{"compound": "Fe2Sn(PO4)3", "space_group": "R-3c", "method": "r2SCAN+U", "P–O nearest-neighbor distance [angstrom]": 1.51, "Fe–O nearest-neighbor distance [angstrom]": 1.92, "Sn–O nearest-neighbor distance [angstrom]": 2.27}
{"compound": "AgK2Se4U", "space_group": "P2/m", "method": "r2SCAN+rVV10", "U–Se nearest-neighbor distance [angstrom]": 2.69, "Ag–Se nearest-neighbor distance [angstrom]": 2.79, "K–Se nearest-neighbor distance [angstrom]": 3.21}
{"compound": "Br6Se4Sr", "space_group": "P-1", "method": "r2SCAN+rVV10", "nearest-neighbour spacing d(Se–Se) [angstrom]": 2.37, "Se–Br nearest-neighbor distance [angstrom]": 2.54, "Sr–Br nearest-neighbor distance [angstrom]": 2.96}
{"compound": "Zr2Cu2P3", "space_group": "C2/m", "method": "r²SCAN", "Cu–P nearest-neighbor distance [angstrom]": 2.27, "Zr–P nearest-neighbor distance [angstrom]": 2.65}
{"compound": "Co2In3La7", "space_group": "Cmmm", "method": "r²SCAN", "La–Co nearest-neighbor distance [angstrom]": 2.57, "nearest-neighbour spacing d(In–In) [angstrom]": 3.46, "La–In nearest-neighbor distance [angstrom]": 3.47}
{"compound": "Ag2Ba6Pt", "space_group": "P21/c", "method": "r²SCAN", "Ba–Pt nearest-neighbor distance [angstrom]": 3.08, "Ba–Ag nearest-neighbor distance [angstrom]": 3.43}
{"compound": "neptunium(V) fluoride", "space_group": "C2/c", "method": "r2SCAN+rVV10", "Np–F nearest-neighbor distance [angstrom]": 2.00}
{"compound": "Pt5Sn2", "space_group": "P4/mmm", "method": "r²SCAN", "Pt–Sn nearest-neighbor distance [angstrom]": 2.70, "nearest-neighbour spacing d(Pt–Pt) [angstrom]": 2.83}
{"compound": "As3Ca3Ir2", "space_group": "Cmcm", "method": "r²SCAN", "Ir–As nearest-neighbor distance [angstrom]": 2.44, "Ca–As nearest-neighbor distance [angstrom]": 3.01}
{"compound": "AuCu6Pt5", "space_group": "Cmmm", "method": "r²SCAN", "Pt–Cu nearest-neighbor distance [angstrom]": 2.63, "Cu–Au nearest-neighbor distance [angstrom]": 2.66}
{"compound": "Na4SbTe8Y3", "space_group": "R-3m", "method": "r2SCAN+rVV10", "Sb–Te nearest-neighbor distance [angstrom]": 3.07, "Y–Te nearest-neighbor distance [angstrom]": 3.09, "Na–Te nearest-neighbor distance [angstrom]": 3.21}
{"compound": "LiCu2PdCl6", "space_group": "P1", "method": "r²SCAN", "Cu–Cl nearest-neighbor distance [angstrom]": 2.26, "Pd–Cl nearest-neighbor distance [angstrom]": 2.30, "Li–Cl nearest-neighbor distance [angstrom]": 2.47}